{"formula": "Ni2ZrSi2", "sg": "I4/mmm, tetragonal", "case": "(100) in-plane biaxial strain of +2%", "xc": "rMS-RPBEl", "DOS within ~0.2 eV of E_F [states/eV per atom]": 0.602}